| Formula | System | Theory | Remark | Computed energy gap between the highest occupied and lowest unoccupied bands of the doped cell on the k-point mesh [eV] |
|---|---|---|---|---|
| P63mc 4H-SiC with 2.08% Te occupancy of the Si sublattice (1.0×10²¹ cm⁻³) | neutral impurity under periodic boundary conditions, hexagonal-layer site surrounded by 4 C, site-symmetry group 3m, cell held at the undoped r2SCAN lattice, without spin-orbit coupling | LAK on r2SCAN geometries | not checked against measurements; another form is close in energy, and other methods may prefer it | 0.893 |
| heavily doped SiGe (F-43m) with 1.56% substitution of Ge by C ([C] = 3.7×10²⁰ cm⁻³) | ordered-alloy model without spin-orbit coupling, periodic arrangement of neutral dopant atoms, undoped bulk r2SCAN cell dimensions | TASK on r2SCAN geometries | not checked against measurements; other states lie between the host-like edges | 0.994 |